LDA gives FeCu4S4 (space group I-42m) a DOS within ~0.2 eV of E_F of 0.389 states/eV per atom, a spin polarization near the Fermi level of 71.74 % and a max. atomic spin moment m_s of 2.864 Bohr magnetons.